Computed values

According to PBEsol+DMFT at 600 K with a fixed double counting, FePd₂Se₂ (Ibam, orthorhombic) (double counting: fixed, bands: pbesol, kelvin: 600) has a relative DMFT spectral weight of the magnetic ions at the poorer gap edge (taken as 0 for no gap or a gap set by a wide band) of 0.00 %.
At the HSE06 level, CsAu (Fm3̄m, cubic) shows a calculated energy gap of 2.50 eV. Experimentally, CsAu (CsCl type, Pm-3m) has an optical gap of 2.6 eV (298 K).
At the G0W0@r²SCAN (with r²SCAN's spin-orbit coupling added) level, Rb₂MgSnTe₄ (I4̄2m, tetragonal) shows a calculated spin-orbit-corrected G0W0 minimum direct gap of 2.50 eV and a calculated difference between the direct and fundamental band gaps (G0W0+SOC) of 0.39 eV.
According to r2SCAN, ScFe2Ir4Zn (P4/mmm) has a cell volume per atom of 14.2 Å³/atom.
At the r2SCAN level, Mn2NbSn (Fm-3m) shows a K0 of 115 GPa.
At the r2SCAN level, Sr₃Ta₃Ni₄ (R3̄m, rhombohedral) shows a ΔEf of 0.10 eV atom⁻¹.
According to r²SCAN+rVV10, Zr₂SnS₆ (C2/m, monoclinic) has a cell volume per atom of 22.6 Å³/atom.
At the r²SCAN+U level, KNiO₂ (C2/m, monoclinic) shows a calculated energy gap of 1.99 eV.
According to r2SCAN, La2AlCr2N5 (P-1) has a calculated min. direct gap of 0.33 eV.
At the HSE06 level, Cd₆GaCr₁₆GeAsS₃₁ (Cm, monoclinic) shows a calculated energy gap of 1.02 eV.
At the r²SCAN+rVV10 level, the (312) surface of Cr3TeSe2 (Cmcm) shows a WF of 4.25 eV.
At the r2SCAN level, Sr4Fe6PoO12Te (I4mm) shows a mass density of 4.26 g/cc, a decomposition energy (negative if stable) of 34 meV/atom and a cohesive energy (E_coh) of 5.09 eV atom⁻¹.
According to r2SCAN, Sr₂MoO₅ (Pnma, orthorhombic) has a ΔEf of -2.77 eV atom⁻¹.
At the r2SCAN level, Mn₂ZnAl₃ (Pmma, orthorhombic) shows a shear modulus of elasticity of 58 GPa and an E-modulus of 147 GPa.
At the r²SCAN+U level, TiRuOsO₆ (P4₂nm, tetragonal) shows a mass density of 7.54 g/cc, a decomposition energy (negative if stable) of 46 meV/atom and a total density of states (TDOS) at EF of 0.20 per eV per atom.
According to r2SCAN, MnCoNi3Be2Si (P-4m2) has a K0 of 191 GPa.
At the r²SCAN+rVV10 level, ScAg₃GaBi₃ (P4/nmm, tetragonal) shows a mass density of 9.68 g/cc, a decomposition energy (negative if stable) of 70 meV/atom, a cohesive energy (E_coh) of 3.21 eV atom⁻¹ and a total density of states (TDOS) at EF of 0.41 per eV per atom.
According to HSE06, Zn₃MoO₆ (P31m, trigonal) has a calculated min. direct gap of 4.45 eV.
At the r2SCAN level, NiTi2NbN5 (Cm) shows a maximum local magnetic moment of 1.45 μB and a magnetisation μ0M of 0.24 T.
According to r²SCAN+rVV10, Mg₃BiAs₂P (P6₃/mmc, hexagonal) has a magnetic moment of 0.00 μ_B/atom.
At the optB86b-vdW level, Na₄Ba₂Pb₂Te₃ (R3̄m, rhombohedral) shows a ΔEf of -0.98 eV atom⁻¹.
At the r²SCAN+rVV10 level, MnCuZnP₂ (Immm, orthorhombic) shows a maximum local magnetic moment of 1.64 μB, a magnetisation μ0M of 0.00 T, an unsigned degree of spin polarisation at EF of 0.00 % and an E(lowest non-FM order) − E(FM) of -74 meV per magnetic atom.
At the r2SCAN level, CaAl₄As₄S (Pmn2₁, orthorhombic) shows a cell volume per atom of 23.0 Å³/atom.
At the PBEsol+DMFT at 600 K with a fixed double counting, paramagnetic level, HfTi₇ (P6̄m2, hexagonal) (double counting: fixed, bands: pbesol, kelvin: 600) shows a DMFT bandgap Eg in the PM phase of 0.0 eV, an effective mass enhancement from dynamical mean-field theory of 1.19, a γ_DMFT per f.u. of 21.2 mJ/(mol K²), a largest dynamically screened local magnetic moment along a single axis in the paramagnetic phase (DMFT) of 0.16 μB and a max. local √⟨m_z²⟩ (DMFT) of 1.68 μB.